DFT results

LAK with a full core hole on r2SCAN geometries predicts that an O atom (neighbours Ga at 1.87 Å (which has 4 O), Ga at 1.99 Å (5 O), In at 2.06 Å (4 O); 3.91 Å from the defect) at an O vacancy (charge 0; the missing O was bonded to 3 Ga; nearest metals Ga at 1.4 Å, Ga at 1.9 Å, Ga at 2.3 Å, In at 3.4 Å and Ga at 3.7 Å) in a-In-Ga-O (cation ratio In:Ga = 1:1) (broadening = 1 eV, energy calibrated to expt. ZnO peak) (remark: such values missed their lab check; a learned potential made the glass) has a peak energy of the O K-edge absorption (5th of 5 peaks) of 544.4 eV.